Computed values

r2SCAN+U run on KLiFe2Si4O12 in C2/m finished: formation energy per atom = -2.65 eV atom⁻¹